Calculated properties

Calculations on U₂N₂Se (P3̄m1, #164) with r²SCAN yield an enthalpy of formation of -1.81 eV/atom.
Calculations on Rb₂TiTeO₆ (R3, #146) with r2SCANh yield an enthalpy of formation of -2.08 eV/atom.
With r2SCAN+rVV10, we obtain for Cs3Ca3H2Cl7 (P4/mmm) an enthalpy of formation of -2.22 eV/atom.
Calculations on Sm₄Fe₃PdO₁₂ (P1̄, #2) with r²SCAN yield an enthalpy of formation of -2.62 eV/atom.
With r2SCAN+rVV10, we obtain for Hf₄B₂Te₃ (R3m, #160) an enthalpy of formation of -0.81 eV/atom.
With GGA-PBE, we obtain for Ba₂PI (R3̄m, #166) an enthalpy of formation of -1.48 eV/atom.
Calculations on Al₃SbSe₄ (P2₁/m, #11) with r2SCAN+rVV10 yield an enthalpy of formation of -0.82 eV/atom.
Calculations on ReBe₂ (P6₃/mmc, #194) with GGA-PBE yield an enthalpy of formation of -0.37 eV/atom.
With r²SCAN, we obtain for C15 ScAl2 (Fd-3m) an enthalpy of formation of -0.53 eV/atom. Experiment gives ScAl2 (Fd-3m) a formation enthalpy of -141.6 kJ/mol (reaction calorimetry).
With r²SCAN, we obtain for half-Heusler HfCoBi (F4̄3m, #216) an enthalpy of formation of -0.32 eV/atom.
Calculations on MgMnSe2 (Pna21) with r2SCAN+rVV10 yield an enthalpy of formation of -1.17 eV/atom.
Calculations on Ni₂Pd₄CuZn (P4/mmm, #123) with r²SCAN yield an enthalpy of formation of -0.16 eV/atom.